Computed values

Si diffusion along the Σ3 (112)[1-10] symmetric tilt grain boundary in bcc W; r²SCAN (remark: this method missed its lab check); segregation energy, E_seg, with respect to the most stable bulk site in W (negative for attraction): -0.41 eV